Computed values

| Compound | Symmetry | Case | Functional | Remark | Result |
|---|---|---|---|---|---|
| molybdenum(IV) telluride (MoTe2) | P-6m2, no. 187 | freestanding sheet, 4 monolayers | LAK | doubtful | hole mass (harmonic mean over directions) 0.618 m_e |
| CaIn2PbBr6 | R3 | - | GGA-PBEsol | - | hole mass (harmonic mean over directions) 2.642 m_e; shear modulus (Hill average) 4.84 GPa; Young's modulus (Hill average) 13.46 GPa; elastic constant C11 30.90 GPa; elastic constant C12 22.88 GPa; elastic constant C13 17.41 GPa |
| Li4Ba2AsP3 | Amm2, no. 38 | - | HSE | - | hole mass (harmonic mean over directions) 0.438 m_e; energy of mixing from Li2BaAs2 and Li2BaP2 in the I4/mmm structure 5.193 meV/atom |
| CaMgAgGaSe4 | I-4 | - | DFT-LDA | - | hole mass (harmonic mean over directions) 1.830 m_e; energy of mixing from Mg2AgGaSe4 and Ca2AgGaSe4 in the I-42m structure 1.727 meV/atom |
| ScInCr2O8 | P-3m1, no. 164 | - | vdW-DF-cx | - | hole mass (harmonic mean over directions) 2.311 m_e |
| HgP2 | Pna21, no. 33 | - | DFT-LDA | - | hole mass (harmonic mean over directions) 0.415 m_e |
| K2In2AsP | P-1 | - | GGA-PBEsol | doubtful: it relaxed to a cell whose proportions differ from the given one's by over 8% | hole mass (harmonic mean over directions) 0.833 m_e; highest zone-centre vibration of the computed cell 259.3 cm⁻¹; energy of mixing from KInP and KInAs in the C2/m structure 1.103 meV/atom |
| InSbS | Pm, no. 6 | - | rev-vdW-DF2 | - | hole mass (harmonic mean over directions) 0.702 m_e |
| K2SBr6 | Fm-3m, no. 225 | - | TPSS | doubtful | hole mass (harmonic mean over directions) 1.122 m_e |
| Ga2BP3 | Cm, no. 8 | - | mBEEF | - | hole mass (harmonic mean over directions) 0.273 m_e |
| SnZnHg2S4 | P-42m, no. 111 | - | r2SCAN+rVV10 | doubtful: the gap is so narrow that the bands may be inverted | hole mass (harmonic mean over directions) 0.646 m_e |
| cesium hexafluorobromate(V) (CsBrF6) | R-3m, no. 166 | - | GGA-PBEsol | doubtful | hole mass (harmonic mean over directions) 3.278 m_e |